Calculated properties

r2SCAN+rVV10 predicts that Ra3In2Bi4 in C2/m has an ε′(633 nm) of 11 and an Im(ε) at 633 nm of 13.